DFT results

compound  symmetry  method  bulk-to-shear modulus ratio  longitudinal wave velocity [km s⁻¹]  shear-wave speed c_s [km s⁻¹]  Debye-averaged speed of sound [km s⁻¹]  Debye characteristic temperature [K]  κ_min [W/m·K]
Ba2Lu2O5  Ima2, orthorhombic  r2SCAN meta-GGA  2.07  4.70  2.55  2.84  324  0.80